Relaxed structures from a DFT study of an O vacancy near the interface of Al2SiO5 on GaN(0001)

They can include metastable forms and reference structures, such as a clean host or a free molecule. Learned potentials proposed many of the starting structures, and made any amorphous part.

A periodic cell (Al30Ga75H4N75O76Si15), relaxed in r2SCAN:
275
Lattice="11.4785 0 0 -0.4415 11.47 0 0.5053 -0.5656 23.5528" pbc="T T T"
N 3.584 0.926 0.018
N 10.283 7.845 0.047
N 7.238 8.617 0.036
N 0.989 10.133 0.021
N 0.469 1.664 0.052
N 2.703 3.964 0.071
N 8.077 5.554 0.061
N 9.378 10.874 0.061
Ga 8.45 0.722 0.492
Ga 5.381 1.494 0.489
Ga 7.571 3.738 0.547
Ga 3.641 7.539 0.524
Ga 10.685 3.001 0.648
Ga 4.514 4.514 0.572
Ga 1.421 5.295 0.621
Ga 9.876 6.007 0.605
Ga 6.702 6.833 0.619
Ga 0.585 8.329 0.643
Ga 5.841 9.836 0.551
Ga 2.814 10.555 0.578
Ga 2.245 2.196 0.684
Ga 8.94 9.083 0.715
Ga -0.332 11.379 0.71
N 8.465 0.693 2.469
N 5.394 1.453 2.466
N 7.593 3.746 2.508
N 4.511 4.5 2.538
N 3.615 7.565 2.518
N 5.842 9.888 2.515
N 2.754 10.623 2.539
N 2.29 2.198 2.605
N 10.684 2.984 2.588
N 1.426 5.297 2.569
N 9.823 6.043 2.558
N 6.722 6.816 2.571
N 0.56 8.335 2.574
N 8.946 9.105 2.628
N -0.349 11.383 2.624
Ga 6.71 0.193 3.166
Ga 3.643 0.929 3.19
Ga 0.526 1.706 3.245
Ga 8.903 2.472 3.176
Ga 5.83 3.233 3.167
Ga 2.751 4.003 3.193
Ga 11.141 4.773 3.211
Ga 8.044 5.531 3.179
Ga 4.944 6.291 3.165
Ga 1.882 7.065 3.225
Ga 10.273 7.82 3.225
Ga 7.152 8.601 3.198
Ga 4.076 9.346 3.17
Ga 1.002 10.118 3.227
Ga 9.345 10.905 3.219
N 6.714 0.194 5.124
N 3.632 0.942 5.145
N 8.913 2.473 5.132
N 5.828 3.239 5.125
N 2.741 3.998 5.149
N 8.044 5.532 5.134
N 4.941 6.293 5.12
N 7.15 8.605 5.147
N 4.067 9.361 5.131
N 0.533 1.707 5.185
N 11.139 4.771 5.153
N 1.862 7.067 5.168
N 10.264 7.837 5.169
N 0.984 10.129 5.171
N 9.354 10.906 5.161
Ga 11.568 -0.079 5.817
Ga 8.47 0.7 5.803
Ga 5.389 1.463 5.789
Ga 2.309 2.217 5.811
Ga 10.681 2.99 5.785
Ga 7.589 3.75 5.778
Ga 4.505 4.517 5.786
Ga 1.428 5.277 5.799
Ga 9.812 6.045 5.777
Ga 6.701 6.808 5.758
Ga 3.638 7.574 5.782
Ga 0.552 8.35 5.823
Ga 8.921 9.111 5.783
Ga 5.824 9.882 5.786
Ga 2.75 10.633 5.813
N 5.382 1.471 7.738
N 10.683 2.998 7.73
N 7.587 3.755 7.736
N 4.494 4.519 7.741
N 1.426 5.278 7.746
N 9.819 6.052 7.721
N 6.692 6.809 7.702
N 3.636 7.573 7.72
N 8.926 9.112 7.73
N 5.818 9.889 7.74
N 11.557 -0.082 7.77
N 8.476 0.702 7.759
N 2.3 2.21 7.769
N 0.561 8.367 7.776
N 2.739 10.639 7.772
Ga 8.037 5.563 8.319
Ga 7.151 8.59 8.336
Ga 6.698 0.207 8.389
Ga 3.638 0.944 8.431
Ga 0.514 1.711 8.387
Ga 8.928 2.494 8.375
Ga 5.809 3.252 8.391
Ga 2.738 3.998 8.415
Ga 11.139 4.775 8.37
Ga 4.934 6.302 8.405
Ga 1.888 7.064 8.384
Ga 10.26 7.84 8.356
Ga 4.051 9.339 8.401
Ga 9.349 10.885 8.415
Ga 0.98 10.16 8.457
N 0.472 1.713 10.317
N 8.93 2.521 10.34
N 5.809 3.266 10.348
N 11.146 4.783 10.332
N 8.052 5.599 10.256
N 1.895 7.063 10.314
N 10.28 7.839 10.294
N 7.146 8.583 10.26
N 4.045 9.319 10.336
N 6.692 0.227 10.351
N 3.655 0.942 10.388
N 2.724 3.991 10.376
N 4.923 6.299 10.355
N 9.316 10.884 10.389
N 0.966 10.195 10.464
Ga 7.587 3.839 10.828
Ga 5.82 9.866 10.841
Ga 8.455 0.735 10.934
Ga 9.816 6.074 10.878
Ga 6.685 6.826 10.922
Ga 0.568 8.342 10.895
Ga 2.274 2.189 10.992
Ga 10.701 3.014 10.98
Ga 4.485 4.535 11.038
Ga 1.438 5.306 10.952
Ga 8.894 9.054 10.986
Ga 11.497 -0.023 11.065
Ga 5.374 1.495 11.058
Ga 3.624 7.566 11.13
Ga 2.796 10.63 11.078
H 8.957 8.777 12.49
O 5.982 9.742 12.633
O 2.024 1.757 12.696
O 7.641 3.95 12.689
O 6.801 6.555 12.745
O 0.872 8.147 12.686
O 8.388 1.088 12.832
O 4.262 4.449 12.84
O 9.783 5.765 12.755
O 3.35 10.377 12.814
O 11.014 0.331 12.931
O 5.701 1.726 12.913
O 11.022 3.166 12.911
O 1.21 5.444 12.861
O 3.551 7.269 12.945
Al 7.315 2.386 13.37
Al 0.551 1.745 13.541
Al 11.145 4.852 13.457
Al 8.16 5.556 13.541
Al 2.212 6.604 13.808
Al 9.505 0.191 13.903
Si 0.518 8.782 14.107
Si 6.412 10.078 14.081
O 8.057 10.146 14.12
O 1.263 10.201 14.308
Si 2.826 10.678 14.28
Si 4.322 4.683 14.405
Al 6.254 7.12 14.386
O 10.466 8.863 14.427
Al 5.074 1.555 14.639
O 3.546 0.721 14.709
O 8.038 7.134 14.7
O 8.629 4.526 14.928
O 5.528 5.637 14.916
Al 8.846 8.672 14.898
O 6.16 -0.236 15.01
O 6.841 2.353 15.034
O 1.141 7.52 15.031
O 4.192 3.197 15.114
O 2.978 5.453 15.088
O 5.933 8.795 15.075
O 0.671 1.72 15.243
O 11.156 5.229 15.248
O 9.563 0.834 15.466
O 3.45 9.92 15.69
Si 9.725 4.761 16.018
Al 0.113 6.746 16.407
Al 5.227 10.098 16.37
O 8.843 9.326 16.456
Al 1.073 0.783 16.565
Si 6.624 2.48 16.629
O 5.196 1.693 16.728
Al 3.528 2.501 16.794
O 10.088 3.356 16.81
O 0.787 10.533 16.78
O 1.842 3.5 16.935
Al 2.838 5.102 16.928
Al 9.48 1.424 17.037
O 9.7 6.112 16.955
O 6.677 3.943 17.241
Al 2.7 10.613 17.243
O 2.699 0.952 17.295
O 1.494 6.183 17.384
O 11.213 8.124 17.41
O 7.725 1.595 17.484
Al 0.259 3.222 17.6
O 3.919 6.679 17.681
O 6.615 9.905 17.686
O 4.021 3.971 17.773
O 6.734 6.808 17.755
O 11.31 1.375 17.856
Si 0.427 9.428 17.935
Si 8.259 9.663 17.864
O 4.333 10.587 17.91
Al 8.461 6.696 18.248
O 2.055 9.082 18.183
O 9.331 -0.27 18.301
Al 2.406 7.343 18.437
Si 5.34 6.917 18.544
Al 5.587 4.114 18.598
O 8.553 8.396 18.828
O 11.328 4.071 19.061
O 11.266 10.227 19.146
Al 10.759 0.169 19.248
Al 5.491 10.079 19.152
Al 7.536 1.704 19.349
O 9.178 2.493 19.342
O 8.837 5.257 19.261
O 4.994 8.319 19.305
O 6.205 2.809 19.609
Si 9.79 4.031 19.599
O 5.398 5.602 19.558
O 7.047 0.05 19.878
O 2.065 6.94 20.034
O 10.689 0.89 20.907
O 5.312 10.054 21.047
O 10.147 3.749 21.227
O 1.743 -0.382 21.283
O 7.676 1.931 21.292
O 1.427 2.561 21.295
O 2.328 4.724 21.304
O 9.373 7.301 21.294
O 6.361 7.498 21.341
O 2.914 9.018 21.341
O 8.009 9.864 21.292
O 4.614 2.6 21.39
O 0.24 5.998 21.437
O 0.222 8.637 21.426
Si 6.725 10.811 21.447
Si 6.245 2.92 21.497
O 6.705 4.462 21.477
Al 5.686 5.873 21.514
Si 2.442 6.353 21.481
O 4.066 6.677 21.485
Al 4.609 8.443 21.49
Al 9.445 2.108 21.552
Al 0.465 4.223 21.577
Al 7.928 8.15 21.693
Al 0.843 0.986 21.753
Al 3.058 3.202 21.78
Si 10.863 7.302 21.84
Si 1.511 9.579 21.799
H 4.04 0.362 22.55
H 8.541 5.003 22.593
H 9.895 10.233 22.596
N 7.17 -0.338 23.225
N 2.315 6.521 23.35
N 9.462 1.931 23.431
N 6.323 2.685 23.391
N 11.69 4.165 23.505
N 5.482 5.716 23.517
N 4.628 8.741 23.468

A periodic cell (Al60Ga150H8N150O151Si30, charge +2), relaxed in HSE06:
549
Lattice="11.037 11.47 0 -11.92 11.47 0 0.5053 -0.5656 23.5528" pbc="T T T"
N -10.493 10.134 0.048
N -8.341 12.394 0.041
N 3.136 12.388 0.047
N 0.46 1.657 0.063
N 2.685 3.959 0.097
N -3.418 5.545 0.08
N -1.211 7.842 0.074
N -4.256 8.599 0.059
N 7.23 8.593 0.06
N 0.984 10.132 0.056
N -2.106 10.869 0.089
N 9.37 10.863 0.084
N 0.022 13.128 0.08
N 2.253 15.427 0.105
N -3.85 17.016 0.088
N -1.641 19.31 0.072
Ga -3.468 12.196 0.495
Ga 8.004 12.18 0.504
Ga -6.541 12.961 0.497
Ga 4.934 12.953 0.5
Ga 3.182 18.997 0.546
Ga 1.407 5.293 0.631
Ga -1.618 6.004 0.621
Ga -4.796 6.821 0.633
Ga 3.627 7.525 0.55
Ga -5.638 9.834 0.573
Ga 5.841 9.822 0.574
Ga -8.674 10.56 0.608
Ga 2.805 10.552 0.611
Ga -4.353 15.197 0.556
Ga 7.123 15.198 0.555
Ga -7.42 15.979 0.585
Ga 4.063 15.981 0.592
Ga 0.979 16.768 0.647
Ga -2.053 17.472 0.631
Ga -5.236 18.283 0.634
Ga -0.801 2.995 0.652
Ga 0.573 8.328 0.663
Ga -2.554 9.081 0.732
Ga -11.821 11.376 0.723
Ga -0.341 11.375 0.736
Ga -9.685 13.66 0.699
Ga 1.796 13.658 0.71
Ga -1.241 14.468 0.662
Ga 0.142 19.796 0.666
Ga -2.989 20.544 0.732
N -3.885 3.74 2.52
N -7.864 7.563 2.544
N 3.614 7.562 2.543
N -5.633 9.886 2.538
N 5.844 9.881 2.538
N -3.45 12.162 2.486
N 8.023 12.156 2.485
N -6.522 12.916 2.483
N 4.953 12.915 2.482
N -4.321 15.208 2.528
N -0.793 2.979 2.596
N 1.424 5.297 2.583
N -1.657 6.042 2.576
N -4.759 6.812 2.59
N 0.559 8.338 2.598
N -2.535 9.107 2.65
N -8.723 10.622 2.568
N 2.754 10.619 2.571
N -11.828 11.379 2.64
N -9.629 13.663 2.623
N 1.85 13.663 2.634
N -1.232 14.449 2.61
N -7.41 15.966 2.558
N 4.069 15.967 2.563
N 0.986 16.764 2.6
N -2.095 17.509 2.586
N -5.199 18.277 2.59
N 0.119 19.804 2.599
N -2.975 20.569 2.646
N -0.347 11.381 2.654
Ga -2.571 2.468 3.174
Ga 2.749 4.001 3.195
Ga -0.337 4.768 3.213
Ga -3.435 5.527 3.182
Ga -6.534 6.289 3.175
Ga 4.944 6.286 3.175
Ga 1.88 7.064 3.235
Ga -1.206 7.82 3.235
Ga -4.324 8.598 3.209
Ga 7.154 8.592 3.208
Ga -7.398 9.344 3.181
Ga 4.076 9.342 3.188
Ga -10.477 10.118 3.24
Ga -2.129 10.905 3.24
Ga 9.348 10.898 3.227
Ga -5.203 11.662 3.176
Ga 6.27 11.658 3.177
Ga -8.272 12.401 3.203
Ga 3.203 12.395 3.208
Ga -3.01 13.937 3.19
Ga -6.087 14.698 3.171
Ga 5.39 14.695 3.17
Ga 2.31 15.466 3.209
Ga -0.778 16.235 3.228
Ga -3.876 16.994 3.19
Ga 1.442 18.534 3.24
Ga -1.646 19.288 3.238
Ga 0.527 1.702 3.252
Ga 1.003 10.118 3.253
Ga 0.087 13.172 3.268
N -2.551 2.471 5.131
N -3.426 5.531 5.141
N -6.528 6.296 5.137
N 4.952 6.294 5.135
N -5.191 11.661 5.144
N 6.28 11.663 5.141
N -6.079 14.701 5.137
N 5.396 14.701 5.133
N 0.545 1.702 5.197
N 2.75 3.997 5.156
N -0.329 4.766 5.159
N 1.872 7.071 5.18
N -1.203 7.839 5.182
N -4.315 8.607 5.165
N 7.162 8.599 5.162
N -7.399 9.361 5.151
N 4.074 9.362 5.157
N -10.485 10.129 5.189
N 0.996 10.135 5.207
N -2.105 10.906 5.194
N 9.368 10.899 5.173
N -8.275 12.412 5.167
N 3.196 12.407 5.169
N 0.108 13.174 5.218
N -2.987 13.935 5.157
N 2.308 15.46 5.174
N -0.774 16.231 5.18
N -3.868 16.999 5.15
N 1.432 18.539 5.19
N -1.647 19.305 5.186
Ga 0.099 -0.08 5.827
Ga 2.318 2.219 5.806
Ga -0.786 2.985 5.78
Ga -3.876 3.745 5.763
Ga 4.517 4.516 5.773
Ga 1.438 5.281 5.79
Ga -1.653 6.045 5.767
Ga -4.762 6.81 5.754
Ga 6.711 6.806 5.766
Ga -7.828 7.578 5.788
Ga 3.648 7.572 5.791
Ga 0.565 8.352 5.83
Ga -2.542 9.111 5.796
Ga 8.929 9.109 5.792
Ga -5.641 9.88 5.793
Ga 5.837 9.875 5.788
Ga -8.718 10.631 5.814
Ga 2.764 10.634 5.843
Ga -3.436 12.164 5.82
Ga 8.045 12.17 5.791
Ga -6.514 12.928 5.797
Ga 4.949 12.929 5.796
Ga 1.881 13.678 5.831
Ga -1.222 14.447 5.809
Ga -4.316 15.212 5.774
Ga 4.078 15.985 5.774
Ga 0.995 16.746 5.796
Ga -2.1 17.514 5.781
Ga 0.118 19.822 5.824
Ga -0.335 11.395 5.856
N -0.772 2.989 7.732
N -3.871 3.752 7.72
N 4.516 4.52 7.731
N 1.446 5.291 7.739
N -1.637 6.052 7.711
N -4.764 6.818 7.707
N 6.711 6.809 7.72
N -7.822 7.583 7.743
N 3.653 7.571 7.735
N 8.942 9.111 7.749
N 5.843 9.886 7.743
N 8.063 12.178 7.742
N -4.306 15.212 7.733
N 4.076 15.995 7.734
N -2.085 17.525 7.73
N 0.097 -0.082 7.795
N 2.316 2.218 7.779
N 0.582 8.377 7.785
N -2.529 9.115 7.752
N -5.642 9.884 7.759
N -8.724 10.636 7.785
N 2.763 10.646 7.823
N -0.33 11.406 7.836
N -3.427 12.162 7.788
N -6.512 12.93 7.762
N 4.935 12.941 7.755
N 1.887 13.676 7.814
N -1.203 14.446 7.774
N 1 16.755 7.753
N 0.136 19.843 7.785
Ga -0.315 4.773 8.342
Ga -3.416 5.558 8.285
Ga -4.303 8.594 8.343
Ga 7.168 8.591 8.347
Ga 6.286 11.687 8.345
Ga -3.868 17.018 8.307
Ga 0.534 1.713 8.384
Ga -2.533 2.496 8.361
Ga 2.761 4.021 8.384
Ga -6.515 6.299 8.372
Ga 4.95 6.296 8.399
Ga 1.901 7.073 8.387
Ga -1.189 7.835 8.353
Ga 4.086 9.333 8.405
Ga -7.404 9.355 8.405
Ga -2.105 10.884 8.437
Ga 9.356 10.889 8.415
Ga -5.196 11.658 8.405
Ga -8.271 12.413 8.408
Ga -2.975 13.954 8.385
Ga -6.086 14.73 8.367
Ga 5.395 14.723 8.366
Ga 2.324 15.479 8.38
Ga -0.769 16.242 8.351
Ga 1.457 18.544 8.358
Ga -1.638 19.315 8.358
Ga -10.479 10.157 8.463
Ga 1.006 10.15 8.49
Ga 3.211 12.412 8.493
Ga 0.121 13.191 8.456
N -3.398 5.595 10.216
N -3.845 17.033 10.239
N -2.523 2.532 10.324
N -0.299 4.767 10.289
N 1.908 7.074 10.323
N -1.154 7.821 10.288
N -4.307 8.584 10.28
N 7.169 8.579 10.29
N 4.106 9.296 10.342
N 6.292 11.726 10.267
N -6.091 14.743 10.319
N 5.398 14.745 10.314
N 2.314 15.501 10.341
N -0.76 16.249 10.311
N 1.476 18.543 10.313
N -1.593 19.314 10.306
N 0.519 1.709 10.354
N 2.75 4.024 10.354
N -6.521 6.293 10.35
N 4.949 6.277 10.363
N -7.41 9.335 10.376
N -2.123 10.887 10.42
N 9.323 10.889 10.401
N -5.202 11.653 10.399
N -8.266 12.414 10.38
N -2.961 13.972 10.352
N -10.481 10.192 10.489
N 1.002 10.184 10.515
N 0.138 13.219 10.47
N 3.213 12.417 10.552
Ga -3.861 3.849 10.824
Ga -1.63 6.048 10.845
Ga 5.868 9.9 10.835
Ga -2.096 17.545 10.834
Ga 2.298 2.231 10.882
Ga 1.438 5.317 10.946
Ga -4.727 6.797 10.876
Ga 6.722 6.799 10.889
Ga 0.589 8.331 10.943
Ga -5.623 9.837 10.918
Ga 8.019 12.227 10.947
Ga -4.314 15.282 10.861
Ga 0.992 16.782 10.886
Ga 0.158 19.82 10.937
Ga 0.023 -0.042 11.038
Ga -0.765 3.024 10.96
Ga 4.504 4.528 11.033
Ga -7.833 7.555 10.988
Ga -2.531 9.033 10.982
Ga 8.922 9.053 10.992
Ga -3.434 12.199 10.978
Ga -6.513 12.964 10.959
Ga 5.019 12.965 11.035
Ga 1.914 13.769 11.049
Ga -1.22 14.505 10.996
Ga 4.086 15.984 10.998
Ga 3.644 7.537 11.131
Ga 2.854 10.545 11.139
Ga -8.66 10.641 11.117
Ga -0.389 11.439 11.082
H -2.446 8.686 12.466
H -2.907 20.186 12.49
O 6.031 10.379 12.554
O -3.88 4.053 12.663
O -1.72 5.63 12.656
O -5.644 9.367 12.74
O -4.324 15.319 12.711
O -2.135 17.241 12.691
O -5.074 17.932 12.69
O 0.672 19.67 12.721
O 2.266 2.107 12.75
O 1.142 5.439 12.838
O -4.808 6.565 12.753
O 0.882 8.142 12.77
O 3.306 9.909 12.83
O 8.064 12.696 12.824
O -6.43 13.296 12.825
O 5.376 13.286 12.841
O 3.758 15.842 12.81
O 0.782 16.988 12.791
O -0.335 0.363 12.905
O -0.376 3.138 12.87
O 4.181 4.178 12.902
O 3.505 7.001 12.888
O -8.099 10.624 12.889
O -0.808 11.954 12.916
O -3.573 12.505 12.851
O -0.923 14.728 12.92
O 1.696 14.224 13.044
O 3.326 18.742 13.002
Al -0.381 4.822 13.448
Al -4.762 13.743 13.424
Al 6.957 13.972 13.39
Al -0.778 16.418 13.438
Al 0.649 1.787 13.502
Al -6.002 7.651 13.459
Al -3.729 16.954 13.498
Al -3.318 5.679 13.59
Al 0.084 13.404 13.589
Al -8.023 13.774 13.6
Al 2.046 6.672 13.764
Al 1.824 18.066 13.781
Al -2.388 11.584 13.892
Al 9.135 11.731 13.88
Si 2.782 15.238 13.905
O -3.436 10.066 13.962
Si 6.482 10.136 14.025
O 8.152 10.191 14.012
Si 0.48 8.862 14.165
Si -5.046 9.839 14.235
O 3.244 12.079 14.183
Si 0.214 20.273 14.152
Al 6.371 7.118 14.299
Si 2.952 10.53 14.259
Si 4.248 4.849 14.414
O -1.007 9.312 14.361
O -10.087 10.211 14.41
O 1.382 10.169 14.435
Si -8.589 10.891 14.392
O -1.336 20.285 14.418
O -2.881 7.071 14.533
Al 4.732 12.908 14.48
O -3.781 18.591 14.614
O 5.986 8.751 14.653
O -8.459 12.463 14.715
O 5.505 5.712 14.832
Al -2.559 8.683 14.821
Al 8.904 8.69 14.809
O -2.941 4.464 14.917
O -5.48 8.431 14.925
O -3.211 16.027 14.892
O 2.333 16.578 14.882
O -5.559 11.091 15.047
O 5.836 11.298 15.003
O 6.33 13.845 15.011
O 0.845 18.985 15.036
O 2.885 5.523 15.073
O 0.949 7.526 15.063
O -4.702 13.804 15.101
O 3.523 14.346 15.056
O -7.789 14.792 15.117
O 0.728 1.637 15.172
O -0.397 5.172 15.226
O 0.378 13.182 15.222
O -0.733 16.765 15.212
O 9.117 12.355 15.447
O -2.143 12.148 15.476
O 3.579 10.157 15.809
O -7.929 10.316 15.83
Si -1.826 4.728 15.991
Si -2.15 16.246 16.006
O -2.829 9.331 16.371
O 8.711 9.367 16.356
Al -0.311 18.22 16.383
Al 0.004 6.687 16.456
Al 0.538 12.16 16.533
Al 1.111 0.885 16.613
Al 5.164 10.928 16.633
Al -6.303 11.071 16.631
Si -5.201 13.89 16.576
Si 6.163 13.889 16.608
O 4.79 12.904 16.661
Al -8.208 13.812 16.657
O -1.461 3.338 16.825
O 0.719 10.464 16.843
O -6.558 12.948 16.782
Al 2.988 13.867 16.778
O -1.783 14.843 16.774
O 1.677 3.494 16.9
Al 2.722 4.977 16.919
O -10.672 10.62 16.878
Al 2.369 16.474 16.88
O -2.198 17.588 16.947
O -1.803 6.038 16.983
Al -2.439 12.718 17.029
Al 9.035 12.891 17.038
O 1.359 14.913 16.963
O 2.206 12.334 17.188
O -5.353 15.331 17.211
O 6.099 15.344 17.195
Al 2.631 10.537 17.333
O -9.185 12.472 17.319
O 1.062 17.617 17.332
O -0.712 19.638 17.301
O 1.43 6.144 17.384
O -0.38 8.082 17.445
Al -8.812 10.65 17.394
O -4.122 13.066 17.548
O 7.262 13.053 17.491
Al -0.221 14.657 17.641
O 3.464 18.024 17.577
Al 0.165 3.262 17.661
O 3.959 3.822 17.71
O 3.874 6.568 17.682
O -4.762 6.681 17.723
O 6.711 6.734 17.716
O -4.942 10.145 17.723
O 6.529 10.126 17.671
O 3.562 15.308 17.699
Si -3.336 9.686 17.801
Si 8.172 9.726 17.777
O -0.185 1.398 17.87
O -0.633 12.808 17.857
Si -0.026 20.899 17.928
Si 0.362 9.351 17.983
Al -3.062 6.686 18.23
O -9.438 9.037 18.156
O 2.001 8.988 18.169
O 4.195 10.745 18.169
O -7.253 10.798 18.196
O -2.554 11.165 18.248
O 8.894 11.221 18.236
Al -3.489 18.177 18.204
Al 2.388 7.253 18.435
Al 2.001 18.766 18.393
Si -6.163 6.858 18.461
Si 5.313 6.857 18.495
Al -6.414 15.51 18.581
Al 5.083 15.538 18.605
O 8.443 8.443 18.724
O -3.065 8.413 18.759
O -0.215 4.108 19.115
O -0.599 15.536 19.083
O -6.523 8.275 19.159
O 5.003 8.282 19.214
Al -6.039 10.02 19.188
Al 5.441 10.025 19.198
O -0.228 10.171 19.205
Al 10.303 11.616 19.241
O -0.697 21.65 19.155
O -2.698 5.275 19.295
Al -1.172 11.586 19.279
O -3.064 16.769 19.252
O -2.341 2.512 19.374
Al -4.385 13.195 19.415
Al 7.074 13.169 19.398
O 5.356 5.552 19.531
O -2.752 14.005 19.463
O 4.867 17.041 19.526
Si -1.75 4.056 19.646
O 5.716 14.243 19.602
O -5.741 14.269 19.635
Si -2.129 15.546 19.634
O 6.632 11.506 19.948
O 2.048 6.931 20.049
O -4.828 11.537 19.976
O 1.653 18.381 19.991
O -0.807 0.887 20.895
O -1.234 12.361 20.909
O -6.134 9.976 21.046
O 5.328 9.991 21.062
O 1.402 2.564 21.319
O -1.369 3.762 21.264
O 2.303 4.721 21.331
O -2.109 7.3 21.309
O -5.155 7.484 21.347
O -3.456 9.822 21.341
O 8.016 9.813 21.333
O -10.194 11.086 21.299
O 1.289 11.081 21.317
O 7.21 13.44 21.314
O -4.258 13.458 21.342
O 0.976 14.027 21.336
O -1.753 15.287 21.264
O 1.884 16.182 21.329
O -2.528 18.756 21.309
O 6.34 7.481 21.357
O -8.575 9.015 21.369
O 2.907 9.011 21.381
O 4.154 14.047 21.418
O -7.32 14.102 21.423
Al -5.85 5.869 21.51
Al 5.653 5.861 21.507
O 0.247 6.007 21.477
Si 2.408 6.349 21.501
O 4.041 6.669 21.499
O 0.221 8.632 21.47
Si -4.739 10.769 21.469
Si 6.734 10.758 21.472
Al -2.48 13.623 21.527
Si -5.688 14.406 21.518
Si 5.775 14.384 21.531
O -5.231 15.946 21.498
O 6.196 15.93 21.47
O -0.101 17.514 21.487
Si 1.937 17.819 21.477
O 3.579 18.151 21.513
O -0.221 20.116 21.456
Al -2.052 2.108 21.558
Al 0.443 4.223 21.597
Al -6.897 8.428 21.584
Al 4.59 8.423 21.573
Al 0.037 15.696 21.622
Al -3.575 8.114 21.717
Al 7.921 8.104 21.721
Al 0.823 0.984 21.76
Al 3.036 3.204 21.805
Si -9.972 9.586 21.828
Si 1.505 9.577 21.835
Al 0.387 12.45 21.779
Al 2.606 14.663 21.816
Si -0.625 7.304 21.87
Si -1.044 18.783 21.873
H -2.948 4.997 22.614
H -1.588 10.221 22.626
H 9.883 10.217 22.62
H -7.889 11.832 22.575
H 3.583 11.825 22.582
H -3.384 16.465 22.622
N -4.755 11.117 23.243
N 6.724 11.112 23.24
N -2.027 1.918 23.44
N 2.303 6.52 23.373
N -2.456 13.404 23.428
N -5.609 14.157 23.421
N 5.869 14.15 23.415
N 1.866 17.988 23.382
N 0.194 4.163 23.526
N -6.014 5.71 23.536
N 5.463 5.71 23.536
N -6.862 8.74 23.517
N 4.619 8.733 23.514
N -0.232 15.639 23.54
